Computed values

NbO-type tungsten mononitride by r2SCAN -> unit cell dimension a 4.101 Å, ρ_calc 14.29 g/cm³, mean nearest-neighbour distance 2.050 Å [experiment: WN (hexagonal, P-6m2): density 15940 kg/m³]
Zr3N2 [R-3m], -1.2% uniaxial strain along [1-100] by PET-MAD-S 1.6 (machine-learned potential) -> V/N 14.9 Å^3/atom
half-Heusler HfCoBi [F4̄3m, #216] by LDA -> effective mass of electrons 1.41 m₀
HfIn2Al [I-4m2] by PBEsol -> V/N 20.0 Å^3/atom
CrIrSe [Cmcm, #63], fixed CrIrTe cell by rVV10 -> electronic DOS in a window of about ±0.2 eV centered on the Fermi energy 0.465 states/eV per atom
Ni₃InSn₂ [P6/mmm, #191] by LDA -> V/N 16.2 Å^3/atom
TiTa₂Nb₃N₆ [P3m1, #156] by PET-OMat-S (machine-learned potential) -> second-order elastic constant C44 181.0 GPa, Voigt-Reuss-Hill Poisson ratio ν_VRH 0.228, speed of sound (longitudinal, polycrystalline) 7.734 km/s, vt (polycrystal) 4.590 km/s, Debye characteristic temperature from elastic data 683.5 K
Rb₂NaZnF₆ [I4/mmm, #139], fixed K₂NaZnF₆ cell by HSE06 (remark: doubtful: the average over energy may be far from the value at the Fermi level itself, and can even change the other way) -> electronic DOS in a window of about ±0.2 eV centered on the Fermi energy 0.609 states/eV per atom
In₂AlGaN₃Sb [Pm, #6] by PBEsol -> V/N 16.7 Å^3/atom
Mg₂Sc₂MoWO₈ [C2/m, #12], +1.5% uniaxial deformation along [010], cell otherwise fixed by PBEsol (remark: not the ground state) -> magnetic moment 0.00 μB/atom
SrMg₂TeO₆ [R3̄, #148], under 5 GPa by DD-RSH-CAM -> computed direct band gap 7.649 eV
SrNiAuZn [R3m] by HSE12 -> computed E_gap 0.00 eV
La₂Co₄Sb₃As [Amm2, #38] by PBEsol+DMFT -> maximum long-time d-shell magnetic moment in the paramagnetic phase 0.507 μ_B, largest equal-time local magnetic moment of any d shell 1.421 μ_B, ratio of the quasiparticle effective mass to the band mass 1.876
Hg3Al3Sb3SO2 [Cm] by r2SCAN -> effective mass of electrons 0.25 m₀
BaCdSe₂O₆ [R3̄, #148] by HSE06 -> enthalpy of formation -1.44 eV atom⁻¹
HfTiSi [Ima2, #46] by BEEF-vdW -> V/N 17.2 Å^3/atom